{"compound": "a free-standing (001) film of 6 cation layers cut from monoclinic (P21/c) ZrO2", "system": "2×1 cell, bare, doped with 2 Al for Zr and 1 O vacancy per 54 Å² cell, dopants in the second cation layer", "method": "r2SCAN+rVV10", "remark": "not checked against measurements", "energy to dissolve Al from α-alumina, with the displaced host cations forming monoclinic ZrO2 [eV per Al]": 0.802, "vacuum-level offset of the doped film minus that of the undoped film (dopant-side face relative to the opposite face) [eV]": 0.49}